Computed values

inverse Heusler Fe₂NiSi | PBEsol | volume per atom: 10.8 Å3/atom